First-principles data

Task: estimate the DFT-r2SCAN result for YCu9Sn2 (P4/mbm, No. 127).
Answer: average net Bader charge per Y atom 1.74 e, average net Bader charge per Cu atom -0.20 e and average net Bader charge per Sn atom 0.02 e

Q: What does r2SCAN+rVV10 give for PtTe (R-3m, No. 166)?
A: The average net Bader charge per Pt atom is -0.37 e and the average net Bader charge per Te atom is 0.37 e.

Q: What does DFT-r2SCAN give for MgRuIrSi (F-43m, No. 216)?
A: The average net Bader charge per Mg atom is 1.62 e, the average net Bader charge per Ru atom is -0.79 e, the average net Bader charge per Ir atom is -1.58 e and the average net Bader charge per Si atom is 0.75 e.

Task: estimate the r2SCAN+U result for orthorhombic perovskite CaCoO3.
Answer: average net Bader charge per Ca atom 1.61 e, average net Bader charge per Co atom 1.73 e and average net Bader charge per O atom -1.11 e

Task: estimate the DFT-r2SCAN result for La4AgGa12 (Im-3m, No. 229).
Answer: average net Bader charge per La atom 1.34 e, average net Bader charge per Ag atom -0.44 e and average net Bader charge per Ga atom -0.41 e

Task: estimate the DFT-r2SCAN result for PdAuBi (Cmcm, No. 63).
Answer: average net Bader charge per Pd atom -0.29 e, average net Bader charge per Au atom -0.31 e and average net Bader charge per Bi atom 0.60 e

Task: estimate the DFT-r2SCAN result for Ca4Pt3Au (Pmm2, No. 25).
Answer: average net Bader charge per Ca atom 1.39 e, average net Bader charge per Pt atom -1.47 e and average net Bader charge per Au atom -1.17 e

Q: What does DFT-r2SCAN give for BaY3F11 (Pmma)?
A: The average net Bader charge per Ba atom is 1.71 e, the average net Bader charge per Y atom is 2.43 e and the average net Bader charge per F atom is -0.82 e.

Task: estimate the DFT-r2SCAN result for CaAg2 (Imma, No. 74).
Answer: average net Bader charge per Ca atom 1.40 e and average net Bader charge per Ag atom -0.70 e

Q: What does DFT-r2SCAN give for Mn4Pt15Al (P4/mmm, No. 123)?
A: The average net Bader charge per Mn atom is 1.12 e, the average net Bader charge per Pt atom is -0.45 e and the average net Bader charge per Al atom is 2.19 e.

Task: estimate the r2SCAN+U+rVV10 result for MnPaCl6 (P-31m).
Answer: average net Bader charge per Mn atom 1.43 e, average net Bader charge per Pa atom 2.47 e and average net Bader charge per Cl atom -0.65 e

Task: estimate the DFT-r2SCAN result for Mn4Rh2As3 (Amm2).
Answer: average net Bader charge per Mn atom 0.85 e, average net Bader charge per Rh atom -0.49 e and average net Bader charge per As atom -0.81 e

Task: estimate the r2SCAN+rVV10 result for La4ScTe7 (Cm, No. 8).
Answer: average net Bader charge per La atom 1.69 e, average net Bader charge per Sc atom 1.65 e and average net Bader charge per Te atom -1.20 e

Q: What does r2SCAN+rVV10 give for K2TlI3 (Immm, No. 71)?
A: The average net Bader charge per K atom is 0.83 e, the average net Bader charge per Tl atom is 0.59 e and the average net Bader charge per I atom is -0.75 e.

Task: estimate the DFT-r2SCAN result for CeCo2Ge2 (I4/mmm, No. 139).
Answer: average net Bader charge per Ce atom 1.53 e, average net Bader charge per Co atom -0.27 e and average net Bader charge per Ge atom -0.50 e

Task: estimate the r2SCAN+rVV10 result for C30H20Cl2 (P-1, No. 2).
Answer: average net Bader charge per C atom -0.02 e, average net Bader charge per H atom 0.06 e and average net Bader charge per Cl atom -0.27 e

Q: What does DFT-r2SCAN give for Na2LiGaF6 (P21/c)?
A: The average net Bader charge per Na atom is 0.91 e, the average net Bader charge per Li atom is 0.92 e, the average net Bader charge per Ga atom is 2.18 e and the average net Bader charge per F atom is -0.82 e.

Task: estimate the DFT-r2SCAN result for CuCrHfS4 (Imma, No. 74).
Answer: average net Bader charge per Cu atom 0.61 e, average net Bader charge per Cr atom 1.40 e, average net Bader charge per Hf atom 2.24 e and average net Bader charge per S atom -1.06 e

Task: estimate the DFT-r2SCAN result for ScHfAl (I4mm, No. 107).
Answer: average net Bader charge per Sc atom 1.23 e, average net Bader charge per Hf atom -0.13 e and average net Bader charge per Al atom -1.10 e

Task: estimate the DFT-r2SCAN result for GdYB8 (Cmmm, No. 65).
Answer: average net Bader charge per Gd atom 1.66 e, average net Bader charge per Y atom 1.79 e and average net Bader charge per B atom -0.43 e

Task: estimate the r2SCAN+U result for ZnFeO(BO3) (Pmc2_1, No. 26).
Answer: average net Bader charge per Zn atom 1.41 e, average net Bader charge per Fe atom 1.95 e, average net Bader charge per B atom 2.41 e and average net Bader charge per O atom -1.44 e

Q: What does DFT-r2SCAN give for Pb4(BO3)2(SO4) (P2_1/c, No. 14)?
A: The average net Bader charge per Pb atom is 1.47 e, the average net Bader charge per B atom is 2.40 e, the average net Bader charge per S atom is 4.04 e and the average net Bader charge per O atom is -1.47 e.

Q: What does DFT-r2SCAN give for SrTcPH (P4/nmm, No. 129)?
A: The average net Bader charge per Sr atom is 1.46 e, the average net Bader charge per Tc atom is 0.24 e, the average net Bader charge per P atom is -0.96 e and the average net Bader charge per H atom is -0.74 e.

Task: estimate the DFT-r2SCAN result for Sc3SiC (Pm-3m).
Answer: average net Bader charge per Sc atom 1.54 e, average net Bader charge per Si atom -2.28 e and average net Bader charge per C atom -2.35 e